Sr₄Zr₃TiO₁₂ (space group P2₁, No. 4) / HSE06 / calculated Eg^SOC: 4.65 eV / mass density: 5.37 g cm⁻³ / energy relative to competing phases: 11 meV atom⁻¹
Pb₈Ti₁₅GeO₄₈ (space group Cm, No. 8) / B3LYP / calculated Eg^SOC: 2.51 eV / mass density: 6.06 g cm⁻³ / energy relative to competing phases: 60 meV atom⁻¹
Ca₁₅Bi₃₂ZnO₆₄ (space group C2/m, No. 12) / r²SCAN / calculated Eg^SOC: 2.16 eV
BiCu₄Al₃(SO₄)₈ (space group C2/m, No. 12) / r2SCANh / calculated Eg^SOC: 2.65 eV / mass density: 3.44 g cm⁻³ / energy relative to competing phases: 73 meV atom⁻¹
BaMg7Zn4O12 (space group P3m1) / r2SCANh / calculated Eg^SOC: 3.39 eV / mass density: 5.06 g cm⁻³ / energy relative to competing phases: 243 meV atom⁻¹
GeMo₃₁S₆₄ (space group P6̄m2, No. 187) / HSE06 / calculated Eg^SOC: 0.41 eV
Mg₄Cd₁₁SnTe₁₆ (space group I4̄2m, No. 121) / HSEsol / calculated Eg^SOC: 1.18 eV / mass density: 5.28 g cm⁻³ / energy relative to competing phases: 34 meV atom⁻¹
Tl₂₄Mg₃SnCl₃₂ (space group Pm3̄m, No. 221) / HSEsol / calculated Eg^SOC: 2.93 eV / mass density: 5.19 g cm⁻³ / energy relative to competing phases: 16 meV atom⁻¹
Cs₁₆AgCu₁₅Se₁₆ (space group C2/m, No. 12) / HSEsol / calculated Eg^SOC: 2.39 eV / mass density: 4.73 g cm⁻³ / energy relative to competing phases: 30 meV atom⁻¹
Sr₁₆CdZn₇P₁₆ (space group P1, No. 1) / HSEsol / calculated Eg^SOC: 1.50 eV / mass density: 4.14 g cm⁻³ / energy relative to competing phases: 1 meV atom⁻¹
MgZn₇Te₈O₃₂ (space group C2, No. 5) / r2SCANh / calculated Eg^SOC: 2.71 eV / mass density: 6.32 g cm⁻³ / energy relative to competing phases: 4 meV atom⁻¹
LiAg₇B₂₄O₄₀ (space group P1, No. 1) / r2SCANh / calculated Eg^SOC: 3.71 eV / mass density: 4.18 g cm⁻³ / energy relative to competing phases: 10 meV atom⁻¹
Ba₈Sr₈Ti₁₅SnO₄₈ (space group Imm2, No. 44) / r2SCANh / calculated Eg^SOC: 3.15 eV / mass density: 5.69 g cm⁻³ / energy relative to competing phases: 13 meV atom⁻¹
CuAu₃₁S₁₆ (space group R3̄m, No. 166) / B3LYP / calculated Eg^SOC: 2.91 eV / mass density: 8.85 g cm⁻³ / energy relative to competing phases: 0 meV atom⁻¹
Rb₈Na₁₅AgSb₈Se₃₂ (space group I4̄, No. 82) / HSE06 / calculated Eg^SOC: 2.31 eV / mass density: 3.68 g cm⁻³ / energy relative to competing phases: 0 meV atom⁻¹
W₇TeO₂₄ (space group P1, No. 1) / HSE06 / calculated Eg^SOC: 3.20 eV